crystal, symmetry, case, method, remark, result, measured
Ni at the fcc Rh Σ9 (114)[1-10] symmetric tilt GB, -, "substituting for Rh on the boundary plane, one solute atom per 1.23 nm²", r²SCAN, this method missed its lab check, segregation energy from a substitutional site in bulk Rh (negative if bound) -0.11 eV, -
non-crystalline In–Ga–Zn oxide with [In]:[Ga]:[Zn] = 3:2:1, -, "O atom (bonded to 3 In and 1 Ga; 2.88 Å from the defect) at an O vacancy holding one H (charge +1; as H on metal; the missing O was bonded to 1 In, 1 Ga and 1 Zn; nearest metals Ga at 1.8 Å, In at 2.1 Å, Zn at 2.3 Å, Ga at 3.1 Å and In at 3.7 Å)", LAK on r²SCAN geometries, "such values missed their lab check; a learned potential made the glass; the sign means little, as η is near 1", quadrupole coupling C_Q of ¹⁷O -1.52 MHz, -
amorphous CaMgSi₂O₆ network, -, "reaction Ca-O + NH3 → Ca-NH2 + H-O of one molecule with one Ca-O bond, mean over 3 typical bonds", rev-vdW-DF2 on r²SCAN+rVV10 geometries, "barely checked against measurements; a learned potential made the glass; probably about 0.2 eV too low, to judge by coupled cluster on molecules; the search is unsure in glasses with a metal; many such bonds gave no path; at some sites the attacked bond doesn't fully break; at some sites it includes a lasting rearrangement of the glass; at some sites a higher saddle may lie on the way", transition-state energy (relative to the free gas and the empty glass) 1.95 eV, -
"hydroxylated monoclinic ZrO₂(-111), with 4.5 bridging OH per nm²", -, "reaction O-H* + Zr(MeCp)2Me(OMe) → O-Zr(MeCp)2Me* + MeOH (first ligand exchange), 1.33 nm² cell", r²SCAN+rVV10, -, length of the new Zr-O bond in the product 1.96 Å, -
a-In-Ga-O (cation ratio In:Ga = 1:5), -, "Ga atom (bonded to 4 O; 3.84 Å from the defect) at an O vacancy (charge 0; the missing O was bonded to 2 In and 2 Ga; nearest metals Ga at 1.0 Å, Ga at 2.2 Å, In at 2.2 Å, In at 2.8 Å and Ga at 3.2 Å)", HSE06 on r²SCAN geometries, "such values missed their lab check; a learned potential made the glass; the sign means little, as η is near 1", quadrupole coupling C_Q of ⁷¹Ga 22.2 MHz, -
Pt (platinum), Fm-3m, "freestanding 1.13 nm thick membrane with (111) surface orientation, made, 5 atomic layers, with 7.5 O atoms/nm² adsorbed in an ordered layer on the top face", r²SCAN on rescaled PBEsol geometries, not checked against measurements, "adsorption energy per O atom (against ½ O2, negative if bound, without zero-point energy) -1.06 eV", -
zircon-type ZrSiO₄, -, "fluorine-on-oxygen substitution, charge 0, spin 1/2, about Cs symmetry, nucleus: O with 1 Si at 1.63 Å and 2 Zr at 2.20 to 2.26 Å, 2.26 Å from the atom with the most spin", HSE06, this charge is never the stable one, isotropic ¹⁷O hyperfine coupling a 6.10 MHz; axial ¹⁷O hyperfine coupling b (A∥ = a + 2b) -0.65 MHz; net spin on the atom (in its Voronoi cell) 0.028 electrons; net s spin on the atom (in its PAW sphere) -0.001 electrons; net p spin on the atom (in its PAW sphere) -0.006 electrons, -
N migration toward the Al/Ni-terminated (110) face of NiAl from just beneath it, -, "the most weakly bound atom of an adsorbed layer of 5.7 N atoms/nm² (4 per cell), with the others left on the surface, from its most stable site 2.15 to 4.3 Å deep to that up to 2.15 Å deep", RPBE on rescaled rev-vdW-DF2 geometries, not checked against measurements, overall barrier (without zero-point energy) 0.08 eV, -
clean (0001) face of Al₂O₃ in the alpha phase, -, "P atom (bonded to 3 Cl, and to Al of the surface) of intact adsorbed PCl3, coverage 0.73 per nm²", PBEsol ΔSCF on r²SCAN+rVV10 geometries, "its lab check passed, but had no case like this; at best metastable, as a reacted form is lower; less sure, as electrons probably drifted into a level that the hole pulls down", "core-level P 2p3/2 binding energy (from the vacuum level of the adsorbate-free surface, calibrated to one measured line) 139.24 eV", -
amorphous In-Zn oxide (In:Zn = 1:5), -, "O atom (bonded to 2 In and 2 Zn; 3.12 Å from the defect) at an O vacancy holding one H (charge +1; as H on metal; the missing O was bonded to 2 In and 1 Zn; nearest metals Zn at 2.0 Å, In at 2.1 Å, In at 2.5 Å, Zn at 2.8 Å and Zn at 3.2 Å)", HSE06 on r²SCAN geometries, such values missed their lab check; a learned potential made the glass, quadrupole coupling C_Q of ¹⁷O -2.54 MHz, -
intermediate in the aqueous cleavage of the Si-N bond of Si(CH2SiH3)(OH)2-NHSiH3 (a cluster model of SiCN) by two HF, -, "3 further explicit waters, etchant at 1 mol/L, its parts already together, associative path; at this point: adduct", ωB97M-V/SMD//B3LYP-D4, -, Si-N Wiberg bond order (bond to the leaving group) 0.35; intrinsic atomic orbital charge on the central Si 1.79 e; intrinsic atomic orbital charge on the leaving N -0.94 e; Si-F Wiberg bond order (new bond) 0.51, -
IrSi, Pnma, "interstitial F, most stable site, F takes a site of Si and pushes that atom out, F next to 1 Si and 1 Ir, host Si displaced off the lattice sites, F taken from HF with release of H2", r²SCAN, not checked against measurements, solution energy (without zero-point energy) 3.28 eV; solution energy (with zero-point energy) 3.23 eV, -
"fluorinated monoclinic HfO2(-111), with 18.3 F per nm²", -, "surface F atom (bonded to Hf; 0.5 Å below the adsorbate-free surface's top heavy atom) beside intact adsorbed H2O, coverage 0.76 per nm²", PBEsol ΔSCF on r²SCAN+rVV10 geometries, "its lab check passed, but had no case like this; the surface is metastable, as it has a lower form; a bond of the surface opens", "core-level F 1s binding energy (from the vacuum level of the adsorbate-free surface, calibrated to one measured line) 691.11 eV", -
transition state in the aqueous oxidation of the Ge-Si bond of GeH2(SiH3)-SiH3 (a cluster model of SiGe) by H2O2 with H3O⁺, -, "3 further explicit waters, etchant at 1 mol/L, its parts already together, one-step oxidation; at this point: Ge-O forms, Si-O forms, Ge-Si breaks, O-O breaks and 2 H transfers", ωB97M-V/SMD//B3LYP-D4, -, Ge-Si Wiberg bond order (bond to the leaving group) 0.81; intrinsic atomic orbital charge on the central Ge 0.02 e; Ge-O Wiberg bond order (forming bond) 0.12, -
Cl diffusion in bulk Ir, -, -, RPBE+D4, the same calculation in r2SCAN missed its lab check, activation energy including any defect formation 4.20 eV, -
Al₃Hf, I4/mmm, "freestanding 1.99 nm thick membrane with (001) surface orientation, made, D022 structure, 9 atomic layers, both faces Al-terminated, 300 K, current along [110]", r²SCAN, not checked against measurements, ballistic conductance per width 10.4 G₀/nm; ballistic conductance per cross-sectional area 0.404 ×10¹⁵ S/m²; ratio to the bulk's ballistic conductance per area 0.869; ratio to the bulk's conductivity (at the same constant relaxation time) 0.616, -
short-circuited capacitor of tetragonal P4mm KNbO₃(001) with Co-terminated CoAl(001) electrodes, -, "16 cation planes thick, ending in NbO2 below and KO above, CsCl-type CoAl strained to fit the film, abrupt single-domain model, polarized toward the top interface, reached by spontaneous reversal from the opposite polarity, planes counted from the interface that the polarization points away from", r²SCAN+rVV10, not checked against measurements, density of states at the Fermi level in cation plane 13 0.0049 per eV per cation; density of states at the Fermi level in cation plane 14 0.0011 per eV per cation; density of states at the Fermi level in cation plane 15 0.11 per eV per cation; density of states at the Fermi level in cation plane 16 0.020 per eV per cation, -
"thermal ALD of ZrAl3 on Al-terminated D023-ZrAl3(110) from Zr(CH3O)(MeCp)2(CH3), then Al(CH3)3, then H2", -, "doses: 10 Pa for 2 s then 100 Pa for 10 s then 100 Pa for 10 s, with 5 s purges", a mean-field microkinetic model on r²SCAN+rVV10//rev-vdW-DF2 (worse than guessing on published processes), "this model missed its lab check; the model has no sink for the precursor's carbon, so any that stays limits growth; no growth of ZrAl3, with solid ZrC favoured; that may be false, as this functional puts deposition too far uphill", net Al growth per cycle (100 °C) 0.00 atoms/nm²; net Zr growth per cycle (100 °C) 0.00 atoms/nm²; net Al growth per cycle (200 °C) 0.00 atoms/nm²; net Zr growth per cycle (200 °C) 0.00 atoms/nm², -
a-Ga-Zn-O (cation ratio Ga:Zn = 1:1), -, "Ga atom (bonded to 4 O; 3.86 Å from the defect) at interstitial H (charge -1; as a hydroxyl; nearest metals Zn at 2.4 Å, Zn at 2.5 Å, Ga at 2.6 Å, Ga at 2.8 Å and Zn at 3.0 Å)", HSE06 on r²SCAN geometries, such values missed their lab check; a learned potential made the glass; metals trap two of the electrons; includes a lasting rearrangement of the glass, quadrupole coupling C_Q of ⁷¹Ga -20.5 MHz, -
Co (cobalt), P6₃/mmc, "(3-1-20) surface, unreconstructed, terrace ending in a close pair of planes, vicinal to (10-10), lowest-energy edge termination in PBEsol, whose least coordinated atom is Co with 7 neighbours", RPBE on rescaled PBEsol geometries, not checked against measurements, surface energy 2.18 J/m2, "Co (Fm-3m): mean surface energy 2.282 J/m² (high temperature, near melting point)"
gas–solid reaction WOCl₄(g) + CO(g) -> W(s) + CO₂(g) + 2 Cl₂(g), -, -, RPBE//rev-vdW-DF2, "this method missed its lab check, putting depositions too far uphill", electronic reaction energy 4.14 eV; reaction free energy with each gas at 1 bar (200 °C) 3.67 eV; reaction free energy with each gas at 1 bar (300 °C) 3.57 eV; reaction free energy with each gas at 1 bar (400 °C) 3.47 eV, -
aqueous species WF₅(OH)⁻, -, "octahedral, doublet", ωB97M-V/SMD//B3LYP-D4 with no outer waters, -, HOMO energy -8.044 eV; LUMO energy (may be a diffuse state) -0.280 eV; continuum solvation energy -218.6 kJ/mol; dipole moment (about the center of mass) 3.79 D, -
the gas-phase protolysis TaH2(CH3O)Cp2 + CH3OH → TaH(CH3O)2Cp2 + H2, -, -, PBE0-D3(BJ)//ωB97X-D3(BJ), "the same calculation in ωB97M-V missed its lab check on activation energies; part of the path wasn't followed, so the barrier may be higher", "activation enthalpy at 298 K (from separated reactants, singlet path) 84.1 kJ/mol", -
Nb adatom on a freestanding 2H-MoS₂ monolayer, -, -, rev-vdW-DF2, the same atoms are lower as another defect; not checked against measurements, binding energy of the free neutral atom to the sheet (positive if bound) 2.98 eV, -
anatase (titanium dioxide), -, "nitrogen-on-oxygen substitution complexed with an yttrium-on-titanium substitution, charge -1, spin 1/2, about C2v symmetry", PBEsol on HSE06 geometries, this charge is never the stable one, net spin on all the N atoms 0.76 electrons; net spin on all the O atoms 0.26 electrons; net spin on all the Ti atoms -0.03 electrons; net spin on all the Y atoms 0.01 electrons, -
Si2N2O, Cmc21, "Ni on Si's site, charge -2, spin 1, about C1 symmetry, nucleus: Si with 1 O at 1.65 Å and 3 N at 1.65 to 1.76 Å, 2.99 Å from the atom with the most spin", DD-PBE0 on HSE06 geometries, the isotropic part lacks core polarization, isotropic ²⁹Si hyperfine coupling a 2.74 MHz; axial ²⁹Si hyperfine coupling b (A∥ = a + 2b) -0.45 MHz, -
P on Si's site with added H near the interface of HfO2/SiO2 on Si(001), -, "3.1 Å into the Si from interface 1, the upper (001) face of Si against SiO2", HSE06, one site in one model; not checked against measurements, binding energy (positive if bound) relative to a free H atom (charge +1 before and after) 0.86 eV, -
(0001) face of beta-Si₃N₄ carrying 6.0 NH₂ and 6.0 NH groups per square nanometer, -, "etch step (*N)2(*NH)Si(OCH3) + HF(g) + H2O(g) → (*N)2SiF(OCH3)···*NH2 + H2O(g) (HF adding across the Si-N back bond (to *NH), with H2O as the proton's relay), 1.50 nm² cell", transition-state theory on HSE06-D3(BJ)//r²SCAN+rVV10 with a CCSD(T) cluster correction, r2SCAN+rVV10 missed its lab check on barriers; the products lie above the transition state, "log10 of the rate constant of crossing the barrier in s⁻¹ (from the adsorbed state, 25 °C) -12.0; log10 of the rate constant of crossing the barrier in s⁻¹ (from the adsorbed state, 250 °C) -1.5; log10 of the rate constant of crossing the barrier in s⁻¹ (from the adsorbed state, 600 °C) 4.1", -
O vacancy with 2 added H atoms near the amorphous Al₂O₃/amorphous SiO₂ interface, -, 0.5 Å into the amorphous SiO2 from interface 1, HSE06, one site in one model; one charge is only metastable; includes a wider rearrangement of the stack; this method missed its lab check, transition level above valence band of amorphous Al2O3 (0/-1) 5.73 eV, -
"OH-terminated α-cristobalite SiO₂(101), 4.9 single SiOH/nm²", -, "reaction Hf-O-H* + ZrCl4 → Hf-O-ZrCl3* + HCl (next cycle's ligand exchange; following O-H* + HfCl4 → O-HfCl3* + HCl and then O-HfCl3* + H2O → O-HfCl2(OH)* + HCl and then O-HfCl2(OH)* + H2O → O-HfCl(OH)2* + HCl and then O-HfCl(OH)2* + H2O → O-Hf(OH)3* + HCl; the grafted Hf is bonded to one O and one OH of the surface), 1.63 nm² cell", rev-vdW-DF2//r²SCAN+rVV10, r2SCAN+rVV10 missed its lab check on barriers; a lower path may exist, "activation barrier (from the adsorbed state) 1.05 eV; overall barrier (largest rise from any state to a later one, desorption included) 1.25 eV", -
4H-silicon carbide, P6₃mc, "arsenic-on-silicon substitution complexed with a hydrogen interstitial, on the hexagonal site of Si, net spin 0 μB at charge +2 and 1 μB at charge +1, in a metastable form at charge +1", r²SCAN + one-dimensional multiphonon theory with HSE06 coupling, "a lower electronic state was found; one charge is never the lowest (negative U); the pair isn't bound at some charges; one vibration describes it poorly; such values missed their lab check badly, and real capture can be far faster", direct multiphonon capture cross-section at 300 K (hole capture at charge +1) 3e-19 cm², -
SiFI(ads) → SiI(ads) + F(ads) on tetragonal MoSi₂(110) (Mo/Si termination), -, -, r²SCAN+rVV10//rev-vdW-DF2, not checked against measurements, reaction energy (each species adsorbed separately) 0.21 eV, -